Calculated properties

HISS predicts that the FeAsSe(0 1 0) surface (P21/c, No. 14) (5.8 Å film) has an ionization potential of 5.15 eV.